When CrAl₂Se₄ (#12) is calculated with r2SCAN, the net magnetization is 0.00 μB/atom.

When InAgPo₂ (#122) is calculated with HSE06, the net magnetization is 0.00 μB/atom.

We ran r2SCAN+U on VMn₂O₅ (#2) and found that its net magnetization is 1.12 μB/atom.

We ran r2SCAN on Cs2Li4Te2Se (I4/mmm) and found that its net magnetization is 0.00 μB/atom.